First-principles data

Formula; Space group; Functional; Remark; Heat of formation [eV per atom]
Ag3POSe3; No. 8; SevenNet-0 (machine-learned potential); -; -0.37
AgPt2; No. 63; r2SCAN meta-GGA; -; 0.02
AuTi4Hf2Sb; No. 6; PET-OMat-S (machine-learned potential); -; -0.34
ReSnTe4; No. 12; HSE06 hybrid DFT; doubtful: it includes the strain energy of another functional's geometry; 0.00